First-principles data

We ran HSE06 hybrid DFT on rhombohedral RhLa₂ (R3̄m) (-0.8% equibiaxial strain in (0001)) and found that its average DOS within approximately ±0.2 eV of the Fermi level is 0.882 states/eV per atom, its avg. Fermi velocity v_F is 3.791 10⁵ m/s, its E_strain is 0.716 meV/atom and its direction-averaged in-plane stress σ_ip (positive for tension) is -0.500 GPa.
We ran MACE-MPA-0 (machine-learned potential) on TaMn4Ru (F-43m) and found that its ΔE_f is -0.17 eV atom⁻¹.
When tetragonal Sr₂SF₂ (I4/mmm) is calculated with HSE06 hybrid DFT, the calculated band gap E_g is 4.67 eV.
We ran HSE06 hybrid DFT on tetragonal CuRb₅O₂Te (P4/mmm) and found that its ΔE_f is -1.06 eV atom⁻¹.
We ran r2SCAN meta-GGA on rhombohedral Ag₂Sc₂C (R3̄m) and found that its a is 3.290 Å, its lattice constant c is 27.69 Å, its mass density is 6.097 g/cm3 and its average distance from each atom to its closest neighbor is 2.496 Å.
We ran r2SCAN+D3(BJ) on tetragonal Ga₂ZnMgSr (I4̄m2) (remark: doubtful: it includes the strain energy of another functional's geometry) and found that its ΔE_f is -0.39 eV atom⁻¹.
When δ-Al₃Pd₂ is calculated with HSE06 hybrid DFT, the atomic volume is 15.9 Å³ per atom.
When orthorhombic AgW₅ (Cmmm) is calculated with EAM (force field), the Voigt–Reuss–Hill shear modulus is 124.2 GPa, the Young's modulus E in the Hill approximation is 320.6 GPa, the ν_VRH is 0.290, the v_L (polycrystal) is 4.931 km/s, the polycrystalline shear wave velocity is 2.681 km/s and the Debye temperature from elastic wave velocities is 350.1 K.
We ran DFT (PBEsol) on MgYGaO4 (Imma) and found that its electron effective mass m* is 0.32 m₀.
We ran DFT (PBEsol) on orthorhombic Rb₂P₃N₃ (Fmmm) (remark: doubtful: two programs disagree under PBEsol) and found that its E_mix (ref. RbN₃ and RbP₃, both I4/mcm) is 141.7 meV/atom.
When trigonal Al₂In₂NSb₃ (P3m1) is calculated with SCAN+rVV10, the calculated band gap E_g is 0.00 eV.
We ran DFT-LDA on cubic Al₈P₇As (F4̄3m) and found that its electron effective mass m* is 0.31 m₀.
We ran r2SCAN meta-GGA on Mo2IrSi3 (P4/mmm) and found that its bulk resistivity × MFP, c direction is 9.780 10⁻¹⁶ Ω m².
When In2AlPSb2 (Cm) (at 4 GPa) is calculated with HSE06 hybrid DFT, the a is 14.14 Å, the unit-cell edge length b is 4.296 Å, the lattice constant c is 6.063 Å, the mass density is 5.280 g/cm3, the average distance from each atom to its closest neighbor is 2.489 Å and the distance from antimony to the closest atom in its first coordination shell is 2.614 Å.
We ran HSE06+D3(BJ) on monoclinic Se₂Br (C2/m) (with the lattice vectors of Se₂Cl) and found that its calculated band gap E_g is 1.29 eV.
We ran DFT (PBEsol) on tetragonal NiCo₂Ta (P4/mmm) (with the lattice vectors of TaRh₂Ni) (remark: without LO-TO splitting) and found that its highest-frequency Γ mode without LO–TO splitting is 188 cm⁻¹.